Computed values

formula	space group	system	functional	remark	surface energy [J/m²]	measured
Sb(BF$_4$)F$_4$(101) slab	Cmcm	-	r2SCAN+rVV10	-	0.12	-
Al$_2$O$_3$(111) slab	C2/c	-	DFT (PBEsol)	-	1.44	Al2O3 (phase not stated): mean surface energy = 0.905 J/m² (polycrystal)
CaCeHfPN5	Fmmm	(102) surface	r2SCAN meta-GGA	-	1.50	-
Zr$_3$HgC$_2$Sb$_2$(0001) slab	R-3m	alternative termination	r2SCAN meta-GGA	-	0.23	-
ThSi(111) slab	Cmcm	-	r2SCAN meta-GGA	-	1.17	-
Al$_4$SiC$_4$(21-30) slab	P6$_3$mc	-	r2SCAN meta-GGA	-	1.97	-
CuNiPtTe$_3$(10-1) slab	C2/m	treated as non-magnetic	r2SCAN+rVV10	-	0.42	-
Zr$_3$Ag$_2$Al(110) slab	P4/mmm	-	r2SCAN meta-GGA	-	1.62	-
LuHf2Os6	R-3m	(0001) surface	r2SCAN meta-GGA	-	2.68	-
MgZnHfO$_4$(210) slab	P4$_1$22	-	r2SCAN meta-GGA	-	1.49	-
LiAuIn2	Fm-3m	(110) surface	r2SCAN+rVV10	perhaps lowered by a distortion	0.57	-
Hg$_7$Zn$_8$MnSe$_8$S$_8$(01-15) slab	R3m	-	r2SCAN+rVV10	-	0.55	-